Task: estimate the PBEsol result for xenotime YPO4.
Answer: GH 63.31 GPa, Young's modulus (Voigt–Reuss–Hill average) 166.0 GPa, c11 269.2 GPa, c12 31.88 GPa and c13 98.21 GPa